{"compound": "Ta_Mo–H_ad complex in free-standing monolayer 2H-MoS2", "method": "r2SCAN+rVV10", "remark": "the same atoms are lower as another defect; not checked against measurements", "binding energy (positive if they attract) (between neutral defects) [eV]": 1.45}